{"compound": "monoclinic hafnium oxide", "system": "Co dopant on a Hf site, charge -2, spin 3/2, about C1 symmetry, nucleus: O with 2 Hf at 1.98 to 2.05 Å and 1 Co at 2.09 Å, 2.09 Å from the atom with the most spin", "method": "r2SCAN on HSE06 geometries", "remark": "in a test radical the isotropic part was over 25% off the all-electron value", "isotropic ¹⁷O hyperfine coupling a [MHz]": -14.4, "axial ¹⁷O hyperfine coupling b (A∥ = a + 2b) [MHz]": -2.68}